Computed values

compound  case  method  remark  stable charge state at the VBM of 4H-SiC [e]  stable charge state for EF at the 4H-SiC conduction band minimum [e]
C dangling bond (backed by three C, a C on a Si site of the top layer) with N in place of the C near the interface of SiO2 on the polar faces of 4H-SiC (model 4)  distance from interface 1 1.1 Å, within 4H-SiC, (0001) Si-face in contact with SiO2  TASK  one site in one model; shallow levels aren't counted  1  -1